Computed values

r2SCAN + SOC predicts that Cu2 Se2 Te1 Zr1 (space group No. 12) (remark: The undoped crystal's own electrons and holes change the coefficient by 10 μV/K or more up to 10¹⁸ per cm³ at 300 K, up to 10¹⁹ at 600 K and up to 10²⁰ at 900 K, and the second set's often at heavier doping and lower temperature too. Those values hang on the gap, and on giving electrons and holes the same relaxation time. r2SCAN usually makes a gap too narrow. HSE06 gives these bands a gap of 0.57 eV) has an undoped Seebeck coefficient at room temperature of 186 uV/K, an undoped Seebeck coefficient at 600 K of 110 uV/K and an undoped Seebeck coefficient at 900 K of 79 uV/K.
r2SCAN predicts that B2 O4 Sr1 (space group No. 14) has a maximum polar-mode LO frequency ω_LO of 1221 cm-1.
r2SCAN gives B1 Hf5 N4 (space group No. 87) (remark: without LO-TO splitting) a top zone-centre optical mode of 683 cm-1.
r2SCAN+U+rVV10 gives Br3 Fe1 K1 (space group No. 62) (T = 300 K) a cubic anharmonic force as a percentage of the harmonic force at classical thermal displacements of 25, a 4ph percentage of the scattering rate of heat-carrying modes of 10 and an off-diagonal contribution to lattice thermal conductivity in percent of 21.
r2SCAN gives alpha-AlF3 (space group No. 167) a Fröhlich α for holes of 9.2 and a Frohlich parameter (electron) of 2.9.
r2SCAN + SOC predicts that YWC2 (space group Pnma) (remark: The undoped crystal's own electrons and holes change the coefficient by 10 μV/K or more up to 10²¹ per cm³ at 300 K, up to 10²¹ at 600 K and up to 10²¹ at 900 K, and the second set's often at heavier doping and lower temperature too. Those values, of which some even have their sign reversed, hang on the overlap, and on giving electrons and holes the same relaxation time. r2SCAN can close a real gap. HSE06 gives these bands no gap) has an intrinsic a-axis conductivity per unit relaxation time (σ_a/τ) at room temperature of 100 ×10¹⁸ per Ω m s, an intrinsic a-axis conductivity per unit relaxation time (σ_a/τ) at T = 600 K of 97 ×10¹⁸ per Ω m s, an intrinsic a-axis conductivity per unit relaxation time (σ_a/τ) at T = 900 K of 95 ×10¹⁸ per Ω m s, an intrinsic electrical conductivity in the b direction divided by the relaxation time at room temperature of 270 ×10¹⁸ per Ω m s, an intrinsic electrical conductivity in the b direction divided by the relaxation time at 600 K of 270 ×10¹⁸ per Ω m s and an intrinsic electrical conductivity in the b direction divided by the relaxation time at 900 K of 270 ×10¹⁸ per Ω m s.
r2SCAN gives Ca2SnO2Se2 (space group C2/m) a mean longitudinal optical phonon energy of 38 meV.
r2SCAN predicts that the Si 2p core level of zircon (ZrSiO4) (reference: silicon, in space group 227) has an electron binding energy with the valence band edge E_v taken as zero of 99.11 eV, a core-level binding energy shift of 0.32 eV, an initial-state shift of -1.64 eV and a final-state screening contribution to the chemical shift of 1.96 eV.